{"compound": "ordered Ba₀.₅Sr₀.₅O", "system": "thin film exposing the (112̄0) face, slab thickness ca. 8 Å, Miller indices {110} in the underlying cubic lattice, Mg substitution at the outermost Ba positions", "method": "DFT-PBE", "calculated smallest valence-to-conduction band gap at the same k-point [eV]": 1.692}
{"compound": "AlNbTe4", "space_group": "P2/m", "system": "sheet, 1 layer", "method": "PBE+D3(BJ)", "calculated band-gap energy [eV]": 0.00}
{"compound": "MgCdZn2S4", "space_group": "R3m", "system": "Ga substituting for Zn (site 2 of 2), 1 in 8", "method": "DFT-PBE", "lattice parameter a [Å]": 3.994, "unit-cell parameter c [Å]": 39.24, "mean dopant–neighbour distance over the 4 closest atoms [Å]": 2.485, "lattice volume change on a per-atom basis [%]": 1.461}
{"compound": "rutile (TiO₂)", "system": "(100) face, t_film = 7.0 Å", "method": "SevenNet-l3i5 (machine-learned potential)", "specific surface energy [J/m²]": 0.74, "measured": "TiO2 (rutile, P42/mnm): mean surface energy = 2.2 J/m² (anhydrous surface)"}